Calculated properties

| Compound | Case | Method | Remark | Isotropic part of the ¹³⁹La hyperfine tensor [MHz] | Axial component T of the ¹³⁹La A-tensor (A∥ = a_iso + 2T) [MHz] |
|---|---|---|---|---|---|
| A-lanthana | Cu_La, charge -1, spin 1/2, about Cs symmetry, nucleus: La with 7 O at 2.36 to 2.82 Å, 4.03 Å from the atom with the most spin, mean of 2 alike | DD-PBE0 on HSE06 geometries | hardly checked against measurements for such a metal; the isotropic part lacks core polarization | 9.66 | 1.98 |